First-principles data

With PBEsol+SOC, we obtain for Ir3Co in I4/mmm, tetragonal (under uniaxial strain of +2% in the [001] direction) a density of states within about 0.2 eV of the Fermi level of 1.219 states/eV per atom, a largest spin moment on one atom of 0.872 μB and a largest orbital moment on one atom, in size of 0.011 μB.
With GGA-PBEsol, we obtain for Al2Pt3Cu2 in R3m, rhombohedral (remark: doubtful) a density of states within about 0.2 eV of the Fermi level of 0.361 states/eV per atom.
With r²SCAN+D3(BJ), we obtain for HfSnS2Te2 in P-3m1 (+1% biaxial strain in the (0001) plane) a density of states within about 0.2 eV of the Fermi level of 0.159 states/eV per atom and a mean in-plane stress, positive in tension of 1.160 GPa.
With r²SCAN-L, we obtain for Sc4Co in I4/m, tetragonal a density of states within about 0.2 eV of the Fermi level of 1.185 states/eV per atom.